Simulation summary

Q: What does r2SCAN give for Ti4AlC3 in P63/mmc?
A: The formation energy is -0.91 eV per atom.

Q: What does HSE06 give for a defect pair of Al incorporated on the Ti sublattice and Y incorporated on the Ti sublattice in anatase TiO2?
A: The binding energy (positive if they attract) (Fermi level at mid-gap) is 0.03 eV, the binding energy (positive if they attract) (Fermi level at the conduction band's bottom) is 0.03 eV and the binding energy (positive if they attract) (between neutral defects) is 0.87 eV.

Task: estimate the r2SCAN result for a defect pair of Mg incorporated on the Ga sublattice and S incorporated on the O sublattice in β-Ga2O3 in No. 12.
Answer: lowest energy found relative to the nearest pair (charge -1, 3.53 Å apart) -0.10 eV, lowest energy found relative to the nearest pair (charge -1, 3.65 Å apart) -0.12 eV and lowest energy found relative to the nearest pair (charge -1, 4.4 Å apart) -0.10 eV

Q: What does r2SCAN with HSE06 band edges give for an O-on-Se antisite in tetragonal YCuOSe in No. 129 (remark: further charges may be stable)?
A: The transition level above valence band (0/-2) is 1.50 eV and the transition level below conduction band (0/-2) is 0.93 eV.

Task: estimate the r2SCAN+rVV10 result for monoclinic SrPb2O2Cl2 in No. 12.
Answer: energy above hull 37 meV/atom, cohesive energy 4.30 eV/atom, density 6.02 g/cm³ and formation energy with spin-orbit coupling -1.879 eV/atom

Q: What does r2SCAN give for a tetragonal Ba2LaB18(001) slab in No. 123 (outermost layer half a layer of Ba, subsurface B, 4 B, B and Ba and, on the other side, outermost layer half a layer of Ba, subsurface B, 4 B, B and La)?
A: The mean surface energy is 2.47 J/m² and the mean tensile surface stress averaged over directions is 1.1 N/m.

Task: estimate the r2SCAN with HSE06 band edges result for O vacancy in IrP3O9 in P-1 (site 2i at 0.33 0.88 0.07, in the growth that favours it most) (remark: further charges may be stable).
Answer: formation energy with Fermi level in mid gap 1.05 eV

Q: What does r2SCAN+rVV10 give for a trigonal PtP2O6F2(0001) slab in No. 147 (outermost layer F, subsurface P, from the bulk band edges)?
A: The electron affinity is 5.02 eV.

Q: What does r2SCAN give for triclinic Bi4Ta2O11 in No. 2?
A: The volume is 14.6 Å³ per atom.

Task: estimate the HSE06 result for Ca incorporated on the Si sublattice in alpha-Si3N4 in No. 159 (6c position, (x, y, z) = (0.08, 0.51, 0)).
Answer: zero phonon line (electron capture at charge -1) 3.38 eV, relaxation energy (electron capture at charge -1) 0.98 eV, mean phonon energy (electron capture at charge -1) 91 meV, lower bound on the Huang Rhys factor (electron capture at charge -1) 10.7, classical barrier to nonradiative capture (electron capture at charge -1) 1.48 eV and emission peak if radiative (electron capture at charge -1) 2.41 eV

Task: estimate the r2SCAN result for an orthorhombic Tm(SeO3)Cl(101) slab in No. 62 (outermost layer O (out of SeO), subsurface Se (out of SeO) and Cl) (remark: 4f levels left out).
Answer: filled surface states above valence top 0.76 eV and tensile surface stress averaged over directions 0.8 N/m

Task: estimate the r2SCAN with HSE06 band edges result for an In-on-Cu antisite in CuAu-type CuInS2 (growth conditions most conducive to defect formation) (remark: further charges may be stable).
Answer: formation energy with Fermi level at valence band top (charge +2) -0.71 eV, formation energy with Fermi level at valence band top (charge +1) 0.37 eV and formation energy with Fermi level at valence band top (charge 0) 1.48 eV